Calculations on Sr<sub>4</sub>NiPt (space group R-3m, no. 166) with DFT-PBEsol yield an enthalpy of formation of -0.22 eV per atom.

Calculations on Ta2VSiC (space group Cmcm) with DFT-r2SCAN yield an enthalpy of formation of -0.66 eV per atom.

With DFT-r2SCAN, we obtain for NbCoB2 (space group Pnma) an enthalpy of formation of -0.60 eV per atom.

Calculations on NaBa<sub>2</sub>CuO<sub>4</sub> (space group I4/mmm, no. 139) with r2SCAN+rVV10 with independent particles and HSE06's gap, at 589 nm yield a birefringence at 589 nm (if below the direct band gap) of 0.315 and a sub-direct-gap refractive index n(589 nm) of 2.13.

Calculations on TaBeB (space group Imma, no. 74) with DFT-r2SCAN yield a density ρ of 11.18 g/cc, a decomposition energy (negative if stable) of 90 meV atom⁻¹, a cohesive energy of 6.62 eV per atom and a DOS at the Fermi level of 0.10 per eV per atom.

Calculations on CaCN<sub>2</sub> (space group R-3m, no. 166) with DFT-r2SCAN yield an ε<sub>s</sub> of 7.5.

Calculations on Li<sub>3</sub>TaS<sub>4</sub> (space group C2, no. 5) with DFT-r2SCAN yield a V/N of 17.5 Å³ per atom.

Calculations on ReNiRu<sub>2</sub> (space group Pmm2, no. 25) with DFT-r2SCAN yield a density ρ of 14.10 g/cc, a cohesive energy of 6.16 eV per atom and a DOS at the Fermi level of 0.778 per eV per atom.

With the Bethe-Salpeter equation (on r2SCAN's bands), we obtain for Na<sub>2</sub>HfSe<sub>3</sub> (space group R-3, no. 148) (gap: G0W0) a lowest singlet exciton binding energy from the Bethe–Salpeter equation of 0.357 eV and an energy spacing from the lowest singlet exciton (S<sub>1</sub>) to the first nondark one of 0.000 meV.

With DFT-HSE06, we obtain for B<sub>2</sub>SeS (space group P6<sub>3</sub>mc, no. 186) a theoretical bandgap energy of 2.86 eV.

Calculations on Rb3Nb2O6 (space group I4/mmm) with linear response in PBEsol yield an electron-phonon coupling constant of 0.27.

Calculations on Rb<sub>2</sub>TlBiO<sub>3</sub> (space group R3m, no. 160) with DFT-HSE06 yield a theoretical minimum direct band gap of 2.38 eV.